Computed values

Compound  Space group  Theory  Total magnetic moment per atom [μB per atom]  experiment
Sc3CuGa2  P-3m1  DFT (r2SCAN)  0.0  -
TiTe  Pnma  DFT (r2SCAN)  0.0  -
ordered ZnSe0.25S0.75  Pmn21  r2SCAN+rVV10  0.0  -
CrUO4  Pbcn  r2SCAN+U  0.7  -
NaV3O7  Pmn21  r2SCAN+U  0.0  -
PtS  P42/m  DFT (r2SCAN)  0.0  -
Li3BS3  Pnma  DFT (r2SCAN)  0.0  -
PbTi2O6  Pbcn  DFT (r2SCAN)  0.0  -
Ca2FeNbO6  P21/c  DFT (r2SCAN)  0.0  -
PdTe5  P2/m  DFT (r2SCAN)  0.0  -
CaPd2O4  I41/a  DFT (r2SCAN)  0.2  -
Ba3Ag3Au2  Cmcm  DFT (r2SCAN)  0.0  -
MgCu2-type GdCo2  -  DFT (r2SCAN)  1.7  saturation moment per atom 1.6 μB (MgCu2 type)
β′-NbRu  -  DFT (r2SCAN)  0.0  -
ilmenite-type LiNbO3  R-3  rev-vdW-DF2  0.0  -
Ta6Si5  Ibam  DFT (r2SCAN)  0.0  -
SrPtIn4  Cmcm  r2SCAN+rVV10  0.0  -
BaRh2Ga2  I4/mmm  DFT (r2SCAN)  0.0  -
Sc4ZnS2  I4/mmm  DFT (r2SCAN)  0.0  -
ThPtP  P-6m2  DFT (r2SCAN)  0.0  -
MnVO4  C2/c  r2SCAN+U  0.0  -
Nb2Sn  I4/mmm  DFT (r2SCAN)  0.0  -
Ba3ZnO  Pm-3m  DFT (r2SCAN)  0.0  -
HfZn2Al  P4/mmm  DFT (r2SCAN)  0.0  -